Within r2SCAN+rVV10, a gain peak (mostly the antisymmetric deformation of CH3 bonded to Si) in the infrared difference spectrum (after less before, reacting groups only, field normal to the surface, 20 cm-1 line width) of the step O-H* + SiMe3(NMe2) → O-SiMe3* + HNMe2 on hydroxylated MgO(111), with 13.1 bridging OH per nm² (0.9 nm² cell) (remark: not checked against measurements; the product may have lower forms) is found to have an increase in infrared intensity per cell (equivalent single line of the same height) of 6.4 km/mol.

an unsupported (10-10) nanosheet of 6 cation layers taken from the wurtzite polymorph of ZnO (P6_3mc) ((2×1) cell, 2 H2O(ads)/34 Å² on each side) was studied in one-shot HSE06 on r2SCAN+rVV10 orbitals and geometries (remark: not checked against measurements; sensitive to the arrangement of H), where its ionization energy shift with respect to the bare film (referenced to the bulk band edge, average of both faces) equals -0.49 eV.